{"formula": "reaction 3 Ir(C2H4)2Cp(g) + 5 SiH3CH3(g) → Ir3Si5(s) + 3 CpH(g) + 17/2 C2H4(g) + 17/2 H2(g)", "xc": "r2SCAN+rVV10//rev-vdW-DF2", "remark": "this method missed its lab check, putting depositions too far uphill", "reaction energy (electronic) [eV]": -0.74, "Gibbs free energy of reaction at 200 °C and 1 bar partial pressure of each gas [eV]": -8.89, "Gibbs free energy of reaction at 300 °C and 1 bar partial pressure of each gas [eV]": -10.40, "Gibbs free energy of reaction at 400 °C and 1 bar partial pressure of each gas [eV]": -11.91}
{"formula": "reaction Ir(EtCp)(cod)(g) + 15 (CH3)2NNH2(g) → Ir(s) + 15 CH3NCH2(g) + 15 HCN(g) + 51/2 H2(g)", "case": "cod: 1,5-cyclooctadiene", "xc": "optB88-vdW//rev-vdW-DF2", "remark": "this method missed its lab check, putting depositions too far uphill", "reaction energy (electronic) [eV]": 26.15, "Gibbs free energy of reaction at 200 °C and 1 bar partial pressure of each gas [eV]": -8.98, "Gibbs free energy of reaction at 300 °C and 1 bar partial pressure of each gas [eV]": -14.75, "Gibbs free energy of reaction at 400 °C and 1 bar partial pressure of each gas [eV]": -20.60}
{"formula": "the reaction Ru(cymene)(chd)(g) + 2 CH3CH2OH(g) → Ru(s) + C6H6(g) + 2 CH3CHO(g) + 5 C2H4(g)", "case": "chd: 1,3-cyclohexadiene, cymene: p-cymene", "xc": "RPBE//rev-vdW-DF2", "remark": "this method missed its lab check, putting depositions too far uphill", "reaction energy (electronic) [eV]": 2.33, "Gibbs free energy of reaction at 200 °C and 1 bar partial pressure of each gas [eV]": -2.27, "Gibbs free energy of reaction at 300 °C and 1 bar partial pressure of each gas [eV]": -3.11, "Gibbs free energy of reaction at 400 °C and 1 bar partial pressure of each gas [eV]": -3.95}
{"formula": "the reaction Ni(CH2CHCH2)Cp(g) + Si2H6(g) → NiSi2(s) + CpH(g) + CH3CHCH2(g) + 2 H2(g)", "xc": "r2SCAN+rVV10//rev-vdW-DF2", "remark": "this method missed its lab check, putting depositions too far uphill", "reaction energy (electronic) [eV]": -2.53, "Gibbs free energy of reaction at 200 °C and 1 bar partial pressure of each gas [eV]": -3.57, "Gibbs free energy of reaction at 300 °C and 1 bar partial pressure of each gas [eV]": -3.79, "Gibbs free energy of reaction at 400 °C and 1 bar partial pressure of each gas [eV]": -4.01}
{"formula": "decomposition of MoBr₄(g) into Mo(s) and 2 Br₂(g)", "xc": "RPBE//rev-vdW-DF2", "remark": "this method missed its lab check, putting depositions too far uphill", "reaction energy (electronic) [eV]": 2.94, "Gibbs free energy of reaction at 200 °C and 1 bar partial pressure of each gas [eV]": 2.46, "Gibbs free energy of reaction at 300 °C and 1 bar partial pressure of each gas [eV]": 2.37, "Gibbs free energy of reaction at 400 °C and 1 bar partial pressure of each gas [eV]": 2.28}
{"formula": "reaction Ru(EtCp)2(g) + Al(CH3)3(g) → RuAl(s) + 2.12 cyclo[C(CHCH3)CHCHCHCH](g) + 7/10 H2(g) + 2.16 CH4(g)", "xc": "optB88-vdW//rev-vdW-DF2", "remark": "this method missed its lab check, putting depositions too far uphill", "reaction energy (electronic) [eV]": 0.18, "Gibbs free energy of reaction at 200 °C and 1 bar partial pressure of each gas [eV]": -1.92, "Gibbs free energy of reaction at 300 °C and 1 bar partial pressure of each gas [eV]": -2.31, "Gibbs free energy of reaction at 400 °C and 1 bar partial pressure of each gas [eV]": -2.69}
{"formula": "reaction RuCp2(g) + 1/2 Si2H6(g) → RuSi(s) + 2 CpH(g) + 1/2 H2(g)", "xc": "optB88-vdW//rev-vdW-DF2", "remark": "this method missed its lab check, putting depositions too far uphill", "reaction energy (electronic) [eV]": -1.24, "Gibbs free energy of reaction at 200 °C and 1 bar partial pressure of each gas [eV]": -1.93, "Gibbs free energy of reaction at 300 °C and 1 bar partial pressure of each gas [eV]": -2.08, "Gibbs free energy of reaction at 400 °C and 1 bar partial pressure of each gas [eV]": -2.23}
{"formula": "reaction Co(acac)3(g) + 2/3 Si3H8(g) → CoSi2(s) + 2 CH3CCH(g) + 3 CH2CO(g) + 3 CO(g) + 37/6 H2(g)", "case": "acac: acetylacetonate", "xc": "rev-vdW-DF2", "remark": "this method missed its lab check, putting depositions too far uphill", "reaction energy (electronic) [eV]": 11.64, "Gibbs free energy of reaction at 200 °C and 1 bar partial pressure of each gas [eV]": 1.29, "Gibbs free energy of reaction at 300 °C and 1 bar partial pressure of each gas [eV]": -0.54, "Gibbs free energy of reaction at 400 °C and 1 bar partial pressure of each gas [eV]": -2.37}
{"formula": "the reaction Nb(N(CH3)2)5(g) + 4 SiH3Cl(g) → NbSi2(s) + 5 CH3NCH2(g) + 2 SiCl2(g) + 17/2 H2(g)", "xc": "optB88-vdW//rev-vdW-DF2", "remark": "this method missed its lab check, putting depositions too far uphill", "reaction energy (electronic) [eV]": 7.76, "Gibbs free energy of reaction at 200 °C and 1 bar partial pressure of each gas [eV]": -0.27, "Gibbs free energy of reaction at 300 °C and 1 bar partial pressure of each gas [eV]": -1.70, "Gibbs free energy of reaction at 400 °C and 1 bar partial pressure of each gas [eV]": -3.14}
{"formula": "reaction IrH(PF3)4(g) + 5/2 [AlCl3]2(g) + 13 H2(g) → IrAl(s) + 4 AlF3(g) + 15 HCl(g) + 4 PH3(g)", "xc": "RPBE//rev-vdW-DF2", "remark": "this method missed its lab check, putting depositions too far uphill", "reaction energy (electronic) [eV]": 6.64, "Gibbs free energy of reaction at 200 °C and 1 bar partial pressure of each gas [eV]": 0.77, "Gibbs free energy of reaction at 300 °C and 1 bar partial pressure of each gas [eV]": -0.43, "Gibbs free energy of reaction at 400 °C and 1 bar partial pressure of each gas [eV]": -1.59}
{"formula": "the reaction Rh(CH2CHCH2)3(g) + 3/2 Al(CH3)2Cl(g) → RhAl(s) + 1/2 AlCl3(g) + 3 CH3CHCH2(g) + 3/2 C2H2(g) + 3/2 H2(g)", "xc": "optB88-vdW//rev-vdW-DF2", "remark": "this method missed its lab check, putting depositions too far uphill", "reaction energy (electronic) [eV]": 1.00, "Gibbs free energy of reaction at 200 °C and 1 bar partial pressure of each gas [eV]": -1.99, "Gibbs free energy of reaction at 300 °C and 1 bar partial pressure of each gas [eV]": -2.54, "Gibbs free energy of reaction at 400 °C and 1 bar partial pressure of each gas [eV]": -3.08}
{"formula": "reaction Rh(C2H4)2(acac)(g) + 3/2 N2H4(g) → Rh(s) + 2 C2H4(g) + 3 HCN(g) + 2 CO(g) + 5 H2(g)", "case": "acac: acetylacetonate", "xc": "optB88-vdW//rev-vdW-DF2", "remark": "this method missed its lab check, putting depositions too far uphill", "reaction energy (electronic) [eV]": 6.52, "Gibbs free energy of reaction at 200 °C and 1 bar partial pressure of each gas [eV]": -1.49, "Gibbs free energy of reaction at 300 °C and 1 bar partial pressure of each gas [eV]": -2.84, "Gibbs free energy of reaction at 400 °C and 1 bar partial pressure of each gas [eV]": -4.20}
{"formula": "reaction 4/9 CoAl(s) + AlH(CH3)2(g) → 2/9 Co2Al5(s) + 1/12 Al4C3(s) + 7/4 CH4(g)", "xc": "RPBE//rev-vdW-DF2", "remark": "this method missed its lab check, putting depositions too far uphill", "reaction energy (electronic) [eV]": -1.72, "Gibbs free energy of reaction at 200 °C and 1 bar partial pressure of each gas [eV]": -1.72, "Gibbs free energy of reaction at 300 °C and 1 bar partial pressure of each gas [eV]": -1.74, "Gibbs free energy of reaction at 400 °C and 1 bar partial pressure of each gas [eV]": -1.76}
{"formula": "reaction 12 NiSi2(s) + Ni(Me-amd)2(g) → Si3N4(s) + 13 NiSi(s) + 8 SiC(s) + 9 H2(g)", "case": "Me-amd: N,N'-dimethylacetamidinate", "xc": "r2SCAN+rVV10//rev-vdW-DF2", "remark": "this method missed its lab check, putting depositions too far uphill", "reaction energy (electronic) [eV]": -12.58, "Gibbs free energy of reaction at 200 °C and 1 bar partial pressure of each gas [eV]": -17.67, "Gibbs free energy of reaction at 300 °C and 1 bar partial pressure of each gas [eV]": -18.32, "Gibbs free energy of reaction at 400 °C and 1 bar partial pressure of each gas [eV]": -18.99}
{"formula": "the reaction Ni(tmeda)Cl2(g) + 2 SiH3N(CH3)2(g) → NiSi(s) + tmeda(g) + 2 CH3NCH2(g) + SiCl2(g) + 4 H2(g)", "case": "tmeda: tetramethylethylenediamine", "xc": "RPBE//rev-vdW-DF2", "remark": "this method missed its lab check, putting depositions too far uphill", "reaction energy (electronic) [eV]": 1.68, "Gibbs free energy of reaction at 200 °C and 1 bar partial pressure of each gas [eV]": -2.21, "Gibbs free energy of reaction at 300 °C and 1 bar partial pressure of each gas [eV]": -2.88, "Gibbs free energy of reaction at 400 °C and 1 bar partial pressure of each gas [eV]": -3.57}
{"formula": "reaction IrCl(CO)3(g) + SiHCl3(g) + 3/2 H2(g) → IrSi(s) + 3 CO(g) + 4 HCl(g)", "xc": "RPBE//rev-vdW-DF2", "remark": "this method missed its lab check, putting depositions too far uphill", "reaction energy (electronic) [eV]": 2.85, "Gibbs free energy of reaction at 200 °C and 1 bar partial pressure of each gas [eV]": 0.39, "Gibbs free energy of reaction at 300 °C and 1 bar partial pressure of each gas [eV]": -0.09, "Gibbs free energy of reaction at 400 °C and 1 bar partial pressure of each gas [eV]": -0.56}
{"formula": "reaction 15 Ni2Si(s) + Ni(iPr-dad)2(g) → Ni31Si12(s) + Si3N4(s) + 8 C(s) + 8 CH4(g)", "case": "iPr-dad: 1,4-diisopropyl-1,4-diazabutadiene", "xc": "r2SCAN+rVV10//rev-vdW-DF2", "remark": "this method missed its lab check, putting depositions too far uphill", "reaction energy (electronic) [eV]": -10.13, "Gibbs free energy of reaction at 200 °C and 1 bar partial pressure of each gas [eV]": -14.93, "Gibbs free energy of reaction at 300 °C and 1 bar partial pressure of each gas [eV]": -15.79, "Gibbs free energy of reaction at 400 °C and 1 bar partial pressure of each gas [eV]": -16.63}
{"formula": "the reaction Ti(N(CH3)2)4(g) + 2 Al(CH3)2Cl(g) → TiAl(s) + Al(CH3)Cl2(g) + 1/2 HN(CH3)2(g) + 7/2 CH3NCH2(g) + 3 CH4(g)", "xc": "r2SCAN+rVV10//rev-vdW-DF2", "remark": "this method missed its lab check, putting depositions too far uphill", "reaction energy (electronic) [eV]": 3.68, "Gibbs free energy of reaction at 200 °C and 1 bar partial pressure of each gas [eV]": 0.37, "Gibbs free energy of reaction at 300 °C and 1 bar partial pressure of each gas [eV]": -0.26, "Gibbs free energy of reaction at 400 °C and 1 bar partial pressure of each gas [eV]": -0.88}
{"formula": "reaction 7/2 [AlH(CH3)2]2(g) + 1/3 [CuCl]3(g) → CuAl2(s) + 4 Al(CH3)3(g) + Al(CH3)2Cl(g) + 7/2 H2(g)", "xc": "optB88-vdW//rev-vdW-DF2", "remark": "this method missed its lab check, putting depositions too far uphill", "reaction energy (electronic) [eV]": 0.76, "Gibbs free energy of reaction at 200 °C and 1 bar partial pressure of each gas [eV]": -2.63, "Gibbs free energy of reaction at 300 °C and 1 bar partial pressure of each gas [eV]": -3.27, "Gibbs free energy of reaction at 400 °C and 1 bar partial pressure of each gas [eV]": -3.92}
{"formula": "reaction Ru(tmm)(CO)3(g) + 6 Al(C2H5)3(g) → RuAl6(s) + CH3C(CH2)CH3(g) + 10 C2H4(g) + 8 C2H6(g) + 3 CO(g)", "case": "tmm: trimethylenemethane", "xc": "RPBE//rev-vdW-DF2", "remark": "this method missed its lab check, putting depositions too far uphill", "reaction energy (electronic) [eV]": -0.10, "Gibbs free energy of reaction at 200 °C and 1 bar partial pressure of each gas [eV]": -9.84, "Gibbs free energy of reaction at 300 °C and 1 bar partial pressure of each gas [eV]": -11.73, "Gibbs free energy of reaction at 400 °C and 1 bar partial pressure of each gas [eV]": -13.57}
{"formula": "reaction 1/2 IrAl(s) + Al(C2H5)3(g) → 1/2 IrAl3(s) + 9/4 C(s) + 15/4 CH4(g)", "xc": "optB88-vdW//rev-vdW-DF2", "remark": "this method missed its lab check, putting depositions too far uphill", "reaction energy (electronic) [eV]": -2.45, "Gibbs free energy of reaction at 200 °C and 1 bar partial pressure of each gas [eV]": -3.96, "Gibbs free energy of reaction at 300 °C and 1 bar partial pressure of each gas [eV]": -4.24, "Gibbs free energy of reaction at 400 °C and 1 bar partial pressure of each gas [eV]": -4.51}
{"formula": "net deposition reaction WCl₅ (g) + 9⁄4 Si₂H₆ (g) -> WSi₂ (s) + 5⁄2 SiCl₂ (g) + 27⁄4 H₂ (g)", "xc": "RPBE//rev-vdW-DF2", "remark": "this method missed its lab check, putting depositions too far uphill", "reaction energy (electronic) [eV]": -0.87, "Gibbs free energy of reaction at 200 °C and 1 bar partial pressure of each gas [eV]": -4.46, "Gibbs free energy of reaction at 300 °C and 1 bar partial pressure of each gas [eV]": -5.13, "Gibbs free energy of reaction at 400 °C and 1 bar partial pressure of each gas [eV]": -5.81}
{"formula": "reaction Ta(CH3)3Cl2(g) + 5 Al(CH3)3(g) → Al3Ta(s) + 3/2 Al(CH3)2Cl(g) + 1/2 AlCl(g) + 15 CH3(g)", "xc": "r2SCAN+rVV10//rev-vdW-DF2", "remark": "this method missed its lab check, putting depositions too far uphill", "reaction energy (electronic) [eV]": 22.76, "Gibbs free energy of reaction at 200 °C and 1 bar partial pressure of each gas [eV]": 14.54, "Gibbs free energy of reaction at 300 °C and 1 bar partial pressure of each gas [eV]": 13.09, "Gibbs free energy of reaction at 400 °C and 1 bar partial pressure of each gas [eV]": 11.66}
{"formula": "reaction Sc(MeCp)3(g) + 3 Al(CH3)3(g) → Al3Sc(s) + 3 cyclo[C(CH2)CHCHCHCH](g) + 9/2 C2H4(g) + 6 H2(g)", "xc": "r2SCAN+rVV10//rev-vdW-DF2", "remark": "this method missed its lab check, putting depositions too far uphill", "reaction energy (electronic) [eV]": 11.34, "Gibbs free energy of reaction at 200 °C and 1 bar partial pressure of each gas [eV]": 4.96, "Gibbs free energy of reaction at 300 °C and 1 bar partial pressure of each gas [eV]": 3.88, "Gibbs free energy of reaction at 400 °C and 1 bar partial pressure of each gas [eV]": 2.80}
{"formula": "the reaction 3 Al(CH3CH(CH2)CH3)3(g) + Ti(C6H6)2(g) → Al3Ti(s) + 2 C6H6(g) + 9 CH3C(CH2)CH3(g) + 9/2 H2(g)", "xc": "rev-vdW-DF2", "remark": "this method missed its lab check, putting depositions too far uphill", "reaction energy (electronic) [eV]": 4.74, "Gibbs free energy of reaction at 200 °C and 1 bar partial pressure of each gas [eV]": -4.48, "Gibbs free energy of reaction at 300 °C and 1 bar partial pressure of each gas [eV]": -6.13, "Gibbs free energy of reaction at 400 °C and 1 bar partial pressure of each gas [eV]": -7.79}
{"formula": "reaction 3/4 WSi2(s) + WF6(g) → 7/4 W(s) + 3/2 SiF4(g)", "xc": "rev-vdW-DF2", "remark": "this method missed its lab check, putting depositions too far uphill", "reaction energy (electronic) [eV]": -3.95, "Gibbs free energy of reaction at 200 °C and 1 bar partial pressure of each gas [eV]": -4.28, "Gibbs free energy of reaction at 300 °C and 1 bar partial pressure of each gas [eV]": -4.35, "Gibbs free energy of reaction at 400 °C and 1 bar partial pressure of each gas [eV]": -4.42}
{"formula": "reaction 2 RuCl4(g) + 7 SiH4(g) → Ru2Si3(s) + 4 SiCl2(g) + 14 H2(g)", "xc": "r2SCAN+rVV10//rev-vdW-DF2", "remark": "this method missed its lab check, putting depositions too far uphill", "reaction energy (electronic) [eV]": -7.05, "Gibbs free energy of reaction at 200 °C and 1 bar partial pressure of each gas [eV]": -12.51, "Gibbs free energy of reaction at 300 °C and 1 bar partial pressure of each gas [eV]": -13.53, "Gibbs free energy of reaction at 400 °C and 1 bar partial pressure of each gas [eV]": -14.58}
{"formula": "reaction Ti(N(CH3)2)4(g) + 2 SiH2Cl2(g) → TiSi2(s) + 4 CH3NCH2(g) + 2 H2(g) + 4 HCl(g)", "xc": "optB88-vdW//rev-vdW-DF2", "remark": "this method missed its lab check, putting depositions too far uphill", "reaction energy (electronic) [eV]": 8.33, "Gibbs free energy of reaction at 200 °C and 1 bar partial pressure of each gas [eV]": 3.12, "Gibbs free energy of reaction at 300 °C and 1 bar partial pressure of each gas [eV]": 2.19, "Gibbs free energy of reaction at 400 °C and 1 bar partial pressure of each gas [eV]": 1.25}
{"formula": "reaction 2 Al(CH3CH(CH2)CH3)3(g) + Ni(Me-amd)2(g) → Ni(s) + 2 Al(CH3CH(CH2)CH3)2(Me-amd)(g) + 2 CH3C(CH2)CH3(g) + H2(g)", "case": "Me-amd: N,N'-dimethylacetamidinate", "xc": "RPBE//rev-vdW-DF2", "remark": "this method missed its lab check, putting depositions too far uphill", "reaction energy (electronic) [eV]": -2.38, "Gibbs free energy of reaction at 200 °C and 1 bar partial pressure of each gas [eV]": -3.92, "Gibbs free energy of reaction at 300 °C and 1 bar partial pressure of each gas [eV]": -4.19, "Gibbs free energy of reaction at 400 °C and 1 bar partial pressure of each gas [eV]": -4.46}
{"formula": "reaction 1/4 TiSi2(s) + Ti(CH3)Cl3(g) → 1/2 SiC(s) + 1/2 TiC(s) + 3/4 TiCl4(g) + 3/2 H2(g)", "xc": "RPBE//rev-vdW-DF2", "remark": "this method missed its lab check, putting depositions too far uphill", "reaction energy (electronic) [eV]": 0.02, "Gibbs free energy of reaction at 200 °C and 1 bar partial pressure of each gas [eV]": -0.71, "Gibbs free energy of reaction at 300 °C and 1 bar partial pressure of each gas [eV]": -0.81, "Gibbs free energy of reaction at 400 °C and 1 bar partial pressure of each gas [eV]": -0.91}
{"formula": "reaction of gaseous MoCl₄ with 4 SiH₃CH₃(g) to give solid MoSi₂, 2 SiCl₂(g), 6 H₂(g) and 4 CH₃(g)", "xc": "RPBE//rev-vdW-DF2", "remark": "this method missed its lab check, putting depositions too far uphill", "reaction energy (electronic) [eV]": 7.32, "Gibbs free energy of reaction at 200 °C and 1 bar partial pressure of each gas [eV]": 2.47, "Gibbs free energy of reaction at 300 °C and 1 bar partial pressure of each gas [eV]": 1.61, "Gibbs free energy of reaction at 400 °C and 1 bar partial pressure of each gas [eV]": 0.74}
{"formula": "reaction 9/13 Al3Ta(s) + Al(CH3)3(g) → 10/13 Al4C3(s) + 9/13 TaC(s) + 9/2 H2(g)", "xc": "optB88-vdW//rev-vdW-DF2", "remark": "this method missed its lab check, putting depositions too far uphill", "reaction energy (electronic) [eV]": -0.29, "Gibbs free energy of reaction at 200 °C and 1 bar partial pressure of each gas [eV]": -2.51, "Gibbs free energy of reaction at 300 °C and 1 bar partial pressure of each gas [eV]": -2.80, "Gibbs free energy of reaction at 400 °C and 1 bar partial pressure of each gas [eV]": -3.10}